With GFN1-xTB (tight binding), we obtain for Si2CGe in Pmm2 a near-Fermi-level density of states (DOS, window half-width ≈ 0.2 eV) of 0.118 states/eV per atom.
With r2SCAN meta-GGA, we obtain for SrTi2C2 in I4/mmm, no. 139 a near-Fermi-level density of states (DOS, window half-width ≈ 0.2 eV) of 0.404 states/eV per atom.
Calculations on MnFeO3 in R3 with PBEsol+SOC yield a near-Fermi-level density of states (DOS, window half-width ≈ 0.2 eV) of 0.699 states/eV per atom, a largest local spin magnetic moment μ_spin of 3.455 Bohr magnetons and a maximum absolute local orbital moment of 0.045 Bohr magnetons.
Calculations on TiWSe2Te2 in P-6m2, no. 187 with rVV10 yield a near-Fermi-level density of states (DOS, window half-width ≈ 0.2 eV) of 0.412 states/eV per atom.
Calculations on SrPtAuZn in R3m with GGA-PBEsol yield a near-Fermi-level density of states (DOS, window half-width ≈ 0.2 eV) of 0.318 states/eV per atom and an average vF of 6.862 10⁵ m/s.
With WC, we obtain for Ni3Sn in Pm-3m, no. 221 (using the Ni3Ga cell parameters) a near-Fermi-level density of states (DOS, window half-width ≈ 0.2 eV) of 0.578 states/eV per atom, an average vF of 1.753 10⁵ m/s and a largest local spin magnetic moment μ_spin of 0.000 Bohr magnetons.
Calculations on NbHfCN in I-4m2, no. 119 with GGA-PBEsol yield a near-Fermi-level density of states (DOS, window half-width ≈ 0.2 eV) of 0.292 states/eV per atom, a G_Hill of 194.2 GPa, an isotropic Young's modulus in the Voigt–Reuss–Hill (VRH) scheme of 474.8 GPa, an elastic modulus C11 of 659.7 GPa, an elastic modulus C12 of 113.6 GPa and an elastic modulus C13 of 110.0 GPa.
Calculations on ScPd2InGa2 in P-3m1 with N12 yield a near-Fermi-level density of states (DOS, window half-width ≈ 0.2 eV) of 0.510 states/eV per atom.
With HSE06 hybrid DFT, we obtain for Cd3Zn2Al in Cmmm, no. 65 a near-Fermi-level density of states (DOS, window half-width ≈ 0.2 eV) of 0.252 states/eV per atom.
Calculations on La2NiSn3 in Pmm2, no. 25 with HSEsol yield a near-Fermi-level density of states (DOS, window half-width ≈ 0.2 eV) of 0.337 states/eV per atom.
With BEEF-vdW, we obtain for B2 MgLa in Pm-3m a near-Fermi-level density of states (DOS, window half-width ≈ 0.2 eV) of 1.138 states/eV per atom, an average vF of 3.226 10⁵ m/s, a directionally averaged bare plasma frequency of 3.412 eV and an orientationally averaged ρλ figure of merit of 15.76 10⁻¹⁶ Ω m².
With HSE06 hybrid DFT, we obtain for SrPb2Bi in P4/mmm, no. 123 (+1.6% biaxial strain parallel to (110), zero out-of-plane strain) (remark: doubtful) a near-Fermi-level density of states (DOS, window half-width ≈ 0.2 eV) of 0.513 states/eV per atom.